Calculated properties

dried amorphous SiO2, with strained, exposed Si and 1.4 free OH per nm², reaction O-[C3H9Si]* + HfCl4 → O-HfCl3* + [C3H9Si]Cl at a full inhibitor layer of (dimethylamino)trimethylsilane (bound by SiMe3(NMe2) → SiC3H9* + C2H6N*; 0.7 per nm²), 1.45 nm² cell, gas at 10 Pa by transition-state theory on optB88-vdW//r2SCAN+rVV10 (remark: not checked against measurements; one patch of a glass that a learned potential made; the slab has a lower form; with estimated vibrations) -> lg(r_net / s⁻¹) per site, competing pathways excluded, T = 150 °C -15.6, lg(r_net / s⁻¹) per site, competing pathways excluded, T = 250 °C -12.9, lg(r_net / s⁻¹) per site, competing pathways excluded, T = 350 °C -11.0
amorphous HfO2 with 6.7 OH per nm², tetraisopropoxohafnium adsorbed on a full inhibitor layer of (dimethylamino)trimethylsilane (bound by SiMe3(NMe2) + H* → SiC3H9* + C2H7N; 2.5 per nm²), less one molecule per cell,, 1.19 nm² cell by transition-state theory on rev-vdW-DF2//r2SCAN+rVV10 (remark: not checked against measurements; one patch of a glass that a learned potential made; with estimated vibrations) -> Arrhenius desorption activation energy of the intact molecule at 250 °C 0.93 eV, log10 k_des (k_des in s⁻¹) for desorption of the intact molecule at 150 °C 8.7, log10 k_des (k_des in s⁻¹) for desorption of the intact molecule at 250 °C 10.9, log10 k_des (k_des in s⁻¹) for desorption of the intact molecule at 350 °C 12.3
bare Cu(111), reaction HfCl4 → HfCl3* + Cl* at a full inhibitor layer of diethyl disulfide (bound by Et2S2 → 2 C2H5S*; 2.7 per nm²), 1.48 nm² cell by r2SCAN+rVV10 (remark: an unconfirmed saddle; the inhibitors move aside, over an unknown barrier) -> length of the reacting Hf–Cl bond in the transition-state structure 4.08 angstrom, length of the reacting Cl–Cu bond in the transition-state structure 3.45 angstrom
β-Si3N4(0001) with 6.0 Cl and 6.0 NH per nm², reaction Cl* + HfCp(NMe2)3 → NMe2* + Hf(C5H5)Cl(NMe2)2 (HfCp(NMe2)3 = (cyclopentadienyl)tris(dimethylamido)hafnium), 1.50 nm² cell, gas at 10 Pa by transition-state theory on HSE06-D3(BJ)//r2SCAN+rVV10 (remark: r2SCAN+rVV10 missed its lab check on sticking probabilities) -> Arrhenius activation energy for reaction from the adsorbed state (250 °C) 2.79 eV, log10 of the surface reaction rate constant relative to the adsorbed state, k in s⁻¹, T = 250 °C -18.3, log10 k_r (reverse reaction, k_r in s⁻¹) at 250 °C -23.5, decadic logarithm of the reaction probability per incident molecule at 250 °C -31.4
NH-terminated TiN(111) (a full NH monolayer on the sites of the next N layer), reaction N-H* + MoOCl4 → N-MoOCl3* + HCl, supercell area of 0.93 nm² by r2SCAN+rVV10 (remark: this method missed its lab check on barriers; its electronic state is in doubt; the path was followed in a higher electronic state; the saddle may be that of another motion) -> saddle-point energy relative to the isolated reactants -0.55 eV
bare Ru(0001), reaction [C2H5S]* + Hf(NMe2)4 → NMe2* + [C2H5S]Hf(NMe2)3 (Hf(NMe2)4 = tetrakis(dimethylamido)hafnium) at a full inhibitor layer of diethyl disulfide (bound by Et2S2 → 2 C2H5S*; 2.5 per nm²), less one molecule per cell,, 1.57 nm² cell, gas at 10 Pa by transition-state theory on optB88-vdW//r2SCAN+rVV10 (remark: not checked against measurements; an unconfirmed saddle; the separated products may be too high; with estimated vibrations) -> lg(r_net / s⁻¹) per site, competing pathways excluded, T = 150 °C -11.7, lg(r_net / s⁻¹) per site, competing pathways excluded, T = 250 °C -8.9, lg(r_net / s⁻¹) per site, competing pathways excluded, T = 350 °C -7.0
amorphous WO3 with an OH density of 4.1 nm⁻², as a model of native W oxide, H2 adsorbed on a full inhibitor layer of butylphosphonic acid (bound by BuPO3H2 + OH* → PC4H10O3* + H2O; 1.4 per nm²), supercell area of 1.46 nm² by transition-state theory on ωB97M-V//r2SCAN+rVV10 (remark: r2SCAN+rVV10 missed its lab check on layers' densities and losses; one patch of a glass that a learned potential made) -> log10 k_des (k_des in s⁻¹) for desorption of the intact molecule at 450 °C 13.1
bare W(110), reaction HfCp2Cl2 → Hf(C5H5)2Cl* + Cl* (HfCp2Cl2 = dichlorobis(cyclopentadienyl)hafnium) at a full inhibitor layer of aniline (bound by aniline → C6H6N* + ½ H2; 2.7 per nm²), 1.48 nm² cell by optB88-vdW//r2SCAN+rVV10 (remark: not checked against measurements) -> final-state energy with products adsorbed, relative to reactants at infinite separation -0.95 eV